Calculated properties

1. amorphous Si41Ge27B16P16 oxide: r2SCAN meta-GGA (remark: a learned potential made the glass) εs 4.79
2. amorphous Ge23Sb11Se42S24: r2SCAN meta-GGA (remark: a learned potential made the glass) εs 9.64
3. amorphous As22Sb12Te34Se32: r2SCAN meta-GGA (remark: a learned potential made the glass) εs 23.3
4. amorphous Zn40In36Sn24 oxide: r2SCAN meta-GGA (remark: a learned potential made the glass) εs 15.8
5. amorphous aluminum silicon oxide (Al0.93Si0.07O1.535): r2SCAN meta-GGA (remark: a learned potential made the glass) εs 8.86
6. amorphous silicon sodium phosphorus germanium oxide (Na/(Si+Na+P+Ge) = 0.21, P/(Si+Na+P+Ge) = 0.13, Ge/(Si+Na+P+Ge) = 0.07): r2SCAN meta-GGA (remark: a learned potential made the glass) εs 4.84
7. amorphous titanium niobium oxide (Nb/(Ti+Nb) = 0.49): r2SCAN meta-GGA (remark: a learned potential made the glass) εs 26.9
8. amorphous Si54N31H15 at 2.402 g/cm³: r2SCAN meta-GGA (remark: a learned potential made the glass) εs 10.4